Formula, System, Functional, Remark, Result
InGaZnO₄ (amorphous), "reaction Zn-O + NH3 → Zn-NH2 + H-O of one molecule with one Zn-O bond, at one 1.97 Å bond picked for a low transition state, with the attacked Zn bonded to 5 O, and the leaving O to 2 Zn, 1 Ga and 1 In at angles of 91°, 104° and 148° to the bond", transition-state theory on r²SCAN+rVV10, not checked against measurements; a learned potential made the glass; other bonds change too; may be several orders of magnitude too high; the search is unsure in glasses with a metal; the attacked bond doesn't fully break; includes a lasting rearrangement of the glass; a higher saddle may lie on the way; no tunnelling or back reaction, "base-10 logarithm of the per-bond reaction rate in s⁻¹ under equilibrium with the gas phase (p = 1 bar, T = 25 °C) 2.9"
GeSe (amorphous), "reaction Ge-Ge + H2S → Ge-SH + H-Ge of one molecule with one Ge-Ge bond, one 2.6 Å bond screened for low saddle-point energy, nearest neighbours 2 Se plus 1 Ge for the attacked Ge and 2 Se plus 2 Ge for the leaving Ge, whose remaining bonds lie 103°, 110° and 127° from this one", transition-state theory on r²SCAN+rVV10, not checked against measurements; a learned potential made the glass; other bonds change too; includes a lasting rearrangement of the glass; no tunnelling or back reaction, "base-10 logarithm of the per-bond reaction rate in s⁻¹ under equilibrium with the gas phase (p = 1 bar, T = 400 °C) -1.7; base-10 logarithm of the per-bond reaction rate in s⁻¹ under equilibrium with the gas phase (p = 1 bar, T = 900 °C) 1.3"